We ran HISS on the (110) orthorhombic Mg₃ZrAu₂ surface (Pmc2₁) (12.1 Å thick film) and found that its theoretical band gap is 0.0 eV.
We ran HSE06 on the (010) monoclinic GaAlS₂Se surface (Cm) (5.6 Å thick film) (remark: doubtful: the cells may differ in a second way, such as a distortion that only some of them made, so their differences needn't come from the stated change) and found that its ionization potential is 7.0 eV.
When the (010) monoclinic Ca₅ZnO₆ surface (C2/m) (14.9 Å thick film) is calculated with PBEsol, the electron affinity is 1.3 eV.
When the (100) orthorhombic Ba₂In surface (Pnma) (7.8 Å thick film) is calculated with PBEsol, the work function is 2.3 eV.
We ran HSE06 on the (001) orthorhombic TaNiGe surface (Pnma) (7.1 Å thick film) and found that its work function is 4.3 eV.
When the Vac_{Ga}× defect (6-fold site) in tetragonal ZnGa₅O₈ (I-4m2) (supercell size: 28 atoms, reference: pure elements) is calculated with LDA (remark: doubtful: it includes the strain energy of another functional's geometry), the formation energy is 2.7 eV.
We ran LDA on Ge substituting for Al in LaYGaAl (F-43m) (1 in 16) and found that its density of states within about 0.4 eV of the Fermi level is 0.512 states/eV per atom.
We ran revTPSS on monoclinic InGaAl₈As₄Sb₆ (Pm) and found that its onset of strong absorption (10 per μm) is 2.125 eV, its reflectance at 589 nm is 38.07 %, its refractive index at 589 nm is 4.172, its extinction coefficient at 589 nm is 0.446, its refractive index at 193 nm is 0.913 and its extinction coefficient at 193 nm is 2.318.
When the (110) tetragonal Sr₄ZnIn₃ surface (P4/mmm) (11.1 Å thick film) is calculated with r2SCAN (remark: doubtful), the density of states within about 0.2 eV of the Fermi level is 0.520 states/eV per atom.
We ran LDA on a neutral Sr vacancy in Sr2Pt6BP (R-3m) (30-atom cell) and found that its density of states within about 0.4 eV of the Fermi level is 0.348 states/eV per atom.
When monoclinic Mg₅RhHg (C2/m) is calculated with PBEsol, the density of states within about 0.4 eV of the Fermi level is 0.431 states/eV per atom.
When the (100) tetragonal Al₂TeSe₄ surface (I4/m) (11.2 Å thick film) is calculated with r2SCAN+D4, the electron affinity is 4.8 eV.
When a 2D slab of monoclinic Zr₄S₇Se (Cm) (N = 2 layers) is calculated with TASK, the ionization potential is 6.7 eV.
When the Ni_{Pd} defect in monoclinic Pd₄Ag₃Cu (C2/m) (substitution level 1/16) is calculated with r2SCAN, the substitution energy is 0.8 eV.
When monoclinic Cu₄Al₂InGaO₈ (C2/m) is calculated with PBEsol, the electron effective mass is 0.56 m_e.
When orthorhombic RbUCuS₃ (Cmcm) is calculated with LDA, the density of states within about 0.4 eV of the Fermi level is 1.044 states/eV per atom, the spin polarisation near the Fermi level is 95.63 % and the largest spin moment on one atom is 1.755 μB.